compound; symmetry; functional; repulsion by spin fluctuations μₛ
InLi5B4; P2/m, no. 10; LDA; 0.11
BaNi2P2; I4/mmm; LDA; 0.14